DFT results

The band of the symmetric C-H stretch of CH2 bonded to two C (mixed with the C-H stretch of CH2 bonded to two C; the lower in wavenumber of 2 such; one mode per cell) at the reacting site after the step O-H* + Ir(EtCp)(cod) → O-Ir(cod)* + EtCpH (cod = 1,5-cyclooctadiene) on OH-terminated α-cristobalite SiO<sub>2</sub>(101) with 4.9 single Si-OH groups per nm² (simulation cell of 1.6 nm²) was studied in DFT (PBEsol) (remark: another conformer than in r2SCAN+rVV10; the product may have lower forms), where its mean bond distance of the stretching bonds equals 1.109 Å.
Within hybrid DFT (HSE06), a complex of substitutional Mg on the Hf site and the Cu interstitial in monoclinic HfO<sub>2</sub> [P2<sub>1</sub>/c] (charge +2, spin 1/2, about C1 symmetry, nucleus: O with 2 Hf at 2.12 to 2.17 Å and 1 Mg at 2.15 Å, with the most spin) is found to have a ¹⁷O A<sub>iso</sub> of -44.6 MHz, an A<sub>dip</sub>(¹⁷O) (A∥ = A<sub>iso</sub> + 2A_dip) of -121 MHz, a ¹⁷O quadrupole coupling constant of -14.6 MHz, a quadrupolar asymmetry parameter η<sub>Q</sub> of 0.28, a spin density integrated over the atom's Voronoi cell of 0.810 electrons and a spin-up minus spin-down s occupation in the atom's PAW sphere of 0.011 electrons.
Within RPBE, zinc at the coincidence-lattice interface of copper (111) with the oxygen-terminated (0001) face of α-quartz SiO<sub>2</sub> (0.66 nm² of interface per solute atom, surface cell ratio 4:1, relative rotation 0°, residual SiO<sub>2</sub> strain 2.8% / 2.8%) (remark: the same calculation in r2SCAN missed its lab check; an idealized interface, with no sites tried inside the SiO2; the conductor would break within itself first; the bare oxygen-rich face may have a lower form) is found to have a ΔW<sub>sep</sub> per solute atom (Rice-Wang), solute on the Cu fracture surface, negative for embrittlement of -0.20 eV.
AlH(CH<sub>3</sub>) on Al/Co-terminated CoAl(110) with 6.6 preadsorbed Cl atoms/nm² (A = 0.91 nm²) was studied in RPBE//rev-vdW-DF2 (remark: the same calculation in rev-vdW-DF2 missed its lab check on clean surfaces; a bond is so stretched that an adsorbate may be little more than its pieces; an adsorbed state may be short-lived), where its formation energy using bulk aluminum and the gas-phase CH<sub>4</sub> molecule as references equals -0.80 eV and its change in adsorbate binding energy from the clean surface (positive = weakened, negative = strengthened) equals 0.32 eV.
A complex of substitutional Ga on the Al site and a vacant O site in sapphire (Al<sub>2</sub>O<sub>3</sub>) (charge -1, spin 1/2, about C1 symmetry, nucleus: O with 3 Al at 1.82 to 1.91 Å and 1 Ga at 2.18 Å, 2.18 Å from the atom with the most spin) was studied in DD-PBE0 on HSE06 geometries, where its ¹⁷O A<sub>iso</sub> equals -39.8 MHz, its A<sub>dip</sub>(¹⁷O) (A∥ = A<sub>iso</sub> + 2A_dip) equals -3.54 MHz, its ¹⁷O quadrupole coupling constant equals 1.86 MHz and its spin density integrated over the atom's Voronoi cell equals 0.027 electrons.
An O atom (in CH3O; bonded to C, and to 2 In of the surface) of the adsorbed product of the step OH* + MeOH → OMe* + H2O on OH-terminated bixbyite In<sub>2</sub>O<sub>3</sub>(111) with a bridging OH density of 3.4 nm⁻² (θ = 0.56 nm⁻²) was studied in PBEsol ΔSCF on r2SCAN+rVV10 geometries (remark: not checked against measurements; the product may have lower forms), where its O 1s core-level shift relative to O bonded to H and C in gas-phase methanol equals -4.01 eV.
the reaction Ir(MeCp)(chd)* + O* → Ir(cyclo[CH2CHCHCHCHCH])(MeCp)* + OH* on Ir(100) (chd: 1,3-cyclohexadiene) was studied in rev-vdW-DF2 (remark: DFT didn't follow the whole path), where its transition-state C–H bond length for the bond being broken equals 1.34 Å, its H–O distance in the transition state, forming bond equals 1.28 Å, its abs(ν<sub>imag</sub>) at the TS, rigid slab equals 1285 cm⁻¹, its Bader charge on the adsorbate in the transition state (net) equals -0.69 e and its zero-point vibrational energy correction to the forward reaction barrier equals -0.21 eV.
Within r2SCAN on r2SCAN+rVV10 geometries, the reaction As-As + H2 → As-H + H-As of one molecule with one As-As bond in As<sub>2</sub>Se<sub>3</sub> with an amorphous structure (one bond chosen as typical (2.54 Å), attacked As coordinated by 2 Se and 1 As, leaving As by 2 Se and 1 As, angles to the bond 86°, 96°) (remark: the same calculation in r2SCAN+rVV10 missed its lab check on reaction energies; a learned potential made the glass) is found to have a Δ<sub>r</sub>E relative to the infinitely separated molecule and glass, negative if exoergic of 0.49 eV.
Randomly placed Pt atoms on Mo sites in Mo [Im-3m] (3.0 defects per 100 lattice sites) was studied in DFT (PBEsol), where its density of states at the Fermi level equals 0.65 states/(eV atom).
A complex of substitutional Sc on the Al site and a vacant N site in wurtzite AlN [P6<sub>3</sub>mc] (charge -2, spin 1/2, about C1 symmetry, nucleus: Al with 3 N at 1.95 to 1.98 Å, 2.77 Å from the atom with the most spin) was studied in DD-PBE0 on HSE06 geometries, where its ²⁷Al quadrupolar coupling constant equals -5.63 MHz and its spin density integrated over the atom's Voronoi cell equals 0.171 electrons.
wurtzite AlN with B on 16.7% of the cation sites and Lu on 16.7% of the cation sites (stress-free, one quasi-random Al32B8Lu8N48 cell, uniform polarization reversal through the layered hexagonal structure) was studied in r2SCAN+rVV10, where its cell volume per cation at the saddle point equals 21.22 Å³, its axial ratio c/a at the transition state equals 1.378 and its computed band gap E<sub>g</sub> (at the transition state) equals 2.62 eV.
2H-MoTe<sub>2</sub> (P63/mmc) with 6.25% of the Te atoms replaced by Sb (1.6×10²¹ cm⁻³) (ordered uncharged dopants in a bulk layered crystal, r2SCAN+rVV10-optimized lattice of the undoped material, spin-orbit effects ignored) was studied in TASK on r2SCAN+rVV10 geometries (remark: not checked against measurements), where its distance of the Fermi level below the top of the valence band when as many holes are added to the undoped host's rigid bands equals 0.224 eV and its Fermi-level DOS of the undoped crystal in the rigid-band approximation (RBA) at the same hole density p equals 1.6e+22 per eV per cm³.
H_i in a-Sn-Zn-O (Sn:Zn = 1:2) (+1 charge state, Sn–OH–Zn hydroxyl, d(Sn–O) = 2.02 Å, d(Zn–O) = 2.02 Å, d(H···O) = 1.85 Å to the next O) was studied in DFT (r2SCAN) (remark: a learned potential made the glass; this method's wavenumbers just missed their lab check), where its O-H stretching mode frequency (harmonic) equals 3352 cm⁻¹, its O–H distance equals 0.985 Å and its H Bader charge equals 0.63 e.
Within r2SCAN molecular dynamics, the recoil ejection of TiO2 from the surface of TiN(100) with O on N sites, 2.8 per nm², starting from the bare surface (TiO<sub>2</sub> (bridging ligands included) given a 16.18 eV kick normal to and out of the surface, 3 Ti-N and 8 O-Ti bonds to the surface, Ti lying 0.22 Å below the top atom, 0.71 nm² lateral cell, 0 K, one MD run) is found to have a normal kinetic energy of TiO<sub>2</sub> at 8.63 fs of 14.49 eV, a normal kinetic energy of TiO<sub>2</sub> at 17.86 fs of 11.99 eV, a normal kinetic energy of TiO<sub>2</sub> at 27.6 fs of 9.05 eV, a normal kinetic energy of TiO<sub>2</sub> at 40.03 fs of 6.13 eV, a normal kinetic energy of TiO<sub>2</sub> at 53.67 fs of 4.65 eV and a normal kinetic energy of TiO<sub>2</sub> at 69.93 fs of 3.16 eV.
Within r2SCAN+rVV10, rock-salt AlN co-doped with 4.17 at.% Ga and 4.17 at.% Gd (cation basis) (cell and ions relaxed to zero stress, single Al<sub>44</sub>Ga<sub>2</sub>Gd<sub>2</sub>N<sub>48</sub> SQS cell) (remark: not checked against measurements) is found to have an a-axis lattice constant of 4.101 Å.
Substitutional Fe on the Si site in Ni<sub>2</sub>Si [Pnma] was studied in DFT (r2SCAN) (remark: not checked against measurements), where its Fe impurity formation energy, referenced to bulk Fe and bulk Si equals 1.58 eV.
Within r2SCAN+rVV10, the reaction C=C + HBr → C(Br)-CH of one molecule with one C=C bond in hydrogenated amorphous carbon (a-C:H) with 36% H (modelled as C96H54) (at one 1.34 Å bond picked as typical, with the attacked C bonded to 1 H and 2 C, and the double bond's other C to 3 C at angles of 114° and 123° to the bond, at the transition state) (remark: the glass is a bond-switching model; the highest of 2 saddles) is found to have a q<sub>Bader</sub>(attacked C) of -0.03 e, a Bader charge on the other C of the double bond of 0.04 e, a partial charge (Bader) on the molecule's Br of -0.38 e and a transferred-H Bader charge of 0.09 e.
Within ωB97M-V//ωB97X-D3(BJ), the gas-phase dissociation Y(OEt)3⁻ → Y(OEt)2 + OEt⁻ (remark: not checked against measurements) is found to have an E<sub>diss</sub> at 0 K of 3.54 eV.
SiH<sub>2</sub>I<sub>2</sub>* → SiH<sub>2</sub>I* + I* on Si-terminated C54-TiSi<sub>2</sub>(111) with preadsorbed CH<sub>3</sub> at 10.3 nm⁻² (A = 1.36 nm²) was studied in rev-vdW-DF2 (remark: this method missed its lab check on clean surfaces' barriers; the layer has a lower arrangement that the search missed; the surface itself rearranges; counts from the reactant's rearranged layer; may include a further rebuilding of the surface; the barrier may be too low, as DFT didn't follow the whole path), where its transition-state energy relative to the gas-phase reactant equals 1.31 eV.
The recoil ejection of O from the surface of Ru(0001), with a quarter layer of O in hcp hollows (2×2) (6.322 eV O recoil perpendicular to and away from the surface, outermost site, 3 O–Ru surface bonds, cell area 1.01 nm², 0 K, one run) was studied in r2SCAN molecular dynamics, where its potential energy gain after 6.41 fs equals 1.45 eV, its potential energy gain after 14.41 fs equals 3.81 eV, its potential energy gain after 26.23 fs equals 5.03 eV, its potential energy gain after 39.73 fs equals 5.47 eV and its potential energy gain after 60.73 fs equals 5.74 eV.
Within LDA on r2SCAN+rVV10 geometries, a ferroelectric o-phase (Pca21) Hf<sub>0.5</sub>Zr<sub>0.5</sub>O<sub>2</sub> (001) layer between two grounded Mo (110) contacts (8 cation planes thick, ordered alloy, bcc Mo strained to fit the film, abrupt single-domain model, polarization counted from cubic fluorite, with V in place of all the outermost cations and 1/2 O added for each outermost cation at its top interface) (remark: not checked against measurements; sensitive to spin; such voltages were far off in lab checks, mostly with the wrong sign) is found to have a built-in potential difference at zero D field (electron SBH, top minus bottom) of 0.68 V.
Within TASK, substitutional As at a Si dangling-bond site back-bonded to three N atoms near the SiO<sub>2</sub>/Si<sub>3</sub>N<sub>4</sub> interface (distance from interface 1 into the amorphous Si<sub>3</sub>N<sub>4</sub>: 6.8 Å) (remark: one site in one model; shallow levels aren't counted) is found to have a thermodynamically stable charge state with E<sub>F</sub> at the valence band maximum of amorphous Si<sub>3</sub>N<sub>4</sub> of 0.00 e and an equilibrium defect charge in the n-type limit, E<sub>F</sub> = E<sub>C</sub> of amorphous Si<sub>3</sub>N<sub>4</sub> of -2 e.
Within LAK on r2SCAN geometries, an O atom (bonded to 3 In and 1 Zn; 3.36 Å from the defect) at an O vacancy (charge 0; the missing O was bonded to 3 In; nearest metals In at 2.0 Å, In at 2.3 Å, In at 2.6 Å, Zn at 3.2 Å and Zn at 3.3 Å) in a-In-Zn-O (cation ratio In:Zn = 1:1) (remark: such values missed their lab check; a learned potential made the glass; it may ionize in a larger cell) is found to have an electric quadrupole coupling constant C_Q of the O-17 nucleus of 1.57 MHz.
SiH<sub>3</sub>SiH<sub>2</sub> on Si-terminated CoSi<sub>2</sub>(111) pre-covered with 2.7 Cp nm⁻² (A = 1.49 nm²) was studied in RPBE//rev-vdW-DF2 (remark: the same calculation in rev-vdW-DF2 missed its lab check on clean surfaces; the layer rearranges into a higher form than its reference, and a lower one may exist; a bond is so stretched that an adsorbate may be little more than its pieces; the search may have missed a lower arrangement of the layer; the clean surface was searched harder than the layer; the clean surface's cell may differ in width), where its change in adsorbate binding energy from the clean surface (positive = weakened, negative = strengthened) equals 0.74 eV.